C15H19NO3S (P-1) was studied in DFT-HSE06, where its computed least direct gap equals 4.76 eV and its computed band gap with spin-orbit coupling equals 4.76 eV.